beta-SiC, interstitial Cu, +1 charge state, excluding phonon scattering by free carriers by PBEsol (partly with r2SCAN force constants) + T-matrix and Boltzmann transport (remark: the same calculation in r2SCAN missed its lab check on dopants that give free carriers; the defect's scattering is probably a little low; may not be converged in the phonon mesh; rough, as it's largely extrapolated to long waves) → phonon heat conductivity for 1 × 10²¹ defects per cubic centimeter at room temperature 75.5 W/mK